DFT results

1. aqueous [Ni(NH3)4(H2O)2]²⁺, octahedral, triplet: B3LYP-D4/C-PCM with no outer waters shortest bond length from Ni to ammonia 2.108 Å, longest bond length from Ni to ammonia 2.115 Å, nickel–water bond length 2.202 Å